Computed values

At the RPA@r²SCAN level, Ru4Pt3 in Imm2 (remark: doubtful: it includes the strain energy of another functional's geometry) shows an E_f of 0.03 eV atom⁻¹.
According to PET-MAD-S 1.6 (machine-learned potential), Rb₂AgBr₇ in #139 has an E_f of -1.04 eV atom⁻¹.
At the PBEsol level, La₃In₃Se₂S₄ in #1 shows an E_f of -1.36 eV atom⁻¹.
According to optB88-vdW, La₂SnBr₂ in #166 has an E_f of -1.65 eV atom⁻¹.
At the PBEsol level, In₂BiSe in #123 shows an E_f of -0.19 eV atom⁻¹.
At the SG4 level, Pt₄Ag₃Sn in #139 shows an E_f of -0.16 eV atom⁻¹.
At the r2SCAN level, Cs₂AgAuS₂ in #40 (remark: doubtful: it includes the strain energy of another functional's geometry) shows an E_f of -0.75 eV atom⁻¹.
According to r2SCAN, Y₂Sc₃Ga₂N₇ in #107 has an E_f of -1.46 eV atom⁻¹.
According to r²SCAN+rVV10, Ti₄Te₃SeH₄I₄ in #160 has an E_f of -0.81 eV atom⁻¹.
At the PET-OMat-S (machine-learned potential) level, SnSi7C3Ge5 in R3m shows an E_f of 0.33 eV atom⁻¹.
According to HSE06, B₈N₃As₄Sb in #156 (remark: doubtful: it includes the strain energy of another functional's geometry) has an E_f of 0.31 eV atom⁻¹.
According to MS0, Na₂HCl in #123 has an E_f of -1.08 eV atom⁻¹.